Calculated properties

compound  system  method  remark  IR band intensity per simulation cell (electric field along the surface normal) [km/mol]
clean Si(001)-(2×1) surface  band of the Si-P stretch of PH2 bonded to Si (mixed with the motion of the slab's own bonds; one mode per cell) at the reacting site after the step PH3(g) → PH2* + H* (at the two atoms of one dimer (bare Si and bare Ge)), slab model with a cell area of 2.4 nm²  DFT (PBEsol)  not checked against measurements; the product may have lower forms  2.4